{"compound": "stannite-type CuZn2InS4(102) surface", "method": "the study of adsorption in HSE06+D4 (starting from r2SCAN's structures)", "adsorption energy of O less that of S by HSE06+D4 [eV]": 1.865}